Mn2Fe3Pt2Ni3 (#123) by hybrid DFT (HSE06) (remark: not the ground state) → calculated band gap Eg 0.00 eV
MoPd5 (#65) by DFT-LDA → average DOS within approximately ±0.2 eV of the Fermi level 0.899 states/eV per atom
Li2N2C2SO (#6) by SevenNet-l3i5+D3(BJ) (machine-learned potential) → Voigt–Reuss–Hill shear modulus 9.61 GPa, E_Hill 25.21 GPa, νH 0.311, aggregate compressional wave velocity VP 4.674 km s⁻¹, S-wave velocity of the polycrystalline material 2.447 km s⁻¹, elastic-constant Debye temperature TD 332.4 K
Zn2Pb2AsP2Sb (#1) by DFT (r2SCAN) → average DOS within approximately ±0.2 eV of the Fermi level 0.034 states/eV per atom
V4CrS4 (#87) by DFT (PBEsol) → average volume per atom 13.4 Å³/atom
PtAuO2 (#10), -3% uniaxial strain along [001] by revTPSS → average DOS within approximately ±0.2 eV of the Fermi level 0.390 states/eV per atom
Ti2Ta3V3 (#71), at 10 GPa by DFT (PBEsol) → average DOS within approximately ±0.2 eV of the Fermi level 1.528 states/eV per atom
NaScTe2 (#166) by hybrid DFT (HSE06) → average volume per atom 28.9 Å³/atom
Mo3Pt5 (Pmm2) by EAM (force field) → bulk modulus B 209 GPa
Sr3RuO6 (#12), -1.5% uniaxial strain along [100], other dimensions held by PET-OMat-S (machine-learned potential) → strain energy 1.881 meV atom⁻¹, stress along the uniaxial loading direction (positive for tension) -2.711 GPa
BiSe2 (#2), at 3 GPa by r²SCAN+D3(BJ) → average volume per atom 26.8 Å³/atom
InGa5P2Sb4 (P3m1) by MACE-MPA-0 (machine-learned potential) → bulk modulus B 53 GPa